We ran PBE0-D3(BJ)/SMD//B3LYP-D4 on the aqueous cleavage of the Si-Si bond of SiH(OH)-SiH2 in the ring SiH(OH)(SiH2)4 (a cluster model of amorphous silicon) by HF2⁻ (explicit solvation by 3 further H2O, 1 mol dm⁻³ etchant, by an associative mechanism) (remark: this method missed its lab check) and found that its Δ‡G at 25 °C (greatest increase from the reactants or any preceding local minimum) is 54.4 kJ/mol and its log10 of the per-bond transition state theory rate in s⁻¹ at 25 °C in 1 M etchant is 3.3.